orthorhombic Sn₂SiGeO₈ (space group Immm) by DFT (LDA) → harmonic mean of the directional hole effective masses 1.333 mₑ
monoclinic ReMoNbS₆ (space group Cm) by r2SCAN+D3(BJ) → harmonic mean of the directional hole effective masses 0.838 mₑ
rhombohedral W₄Se₇S (space group R3m), free-standing 2D crystal, 1L nanosheet by DFT (LDA) → harmonic mean of the directional hole effective masses 0.459 mₑ
monoclinic Mo₂S₂SeTe (space group Pm) by r2SCAN+rVV10 → harmonic mean of the directional hole effective masses 0.967 mₑ
orthorhombic InOBr (space group Pmmn) by PBE+D3(BJ) (remark: doubtful) → harmonic mean of the directional hole effective masses 0.748 mₑ
RbAlHf2O6 (space group P4/mmm) by mBJ → harmonic mean of the directional hole effective masses 2.946 mₑ
rhombohedral BiSnSbTe₄ (space group R3m) by WC (remark: doubtful: the gap is so narrow that the bands may be inverted) → harmonic mean of the directional hole effective masses 0.062 mₑ
monoclinic In₂Al₄P₂As₃Sb (space group Cm) by DFT-PBEsol → harmonic mean of the directional hole effective masses 0.191 mₑ, mixing energy relative to In₆P₂As₃Sb and Al₆P₂As₃Sb in the Cm structure 9.635 meV per atom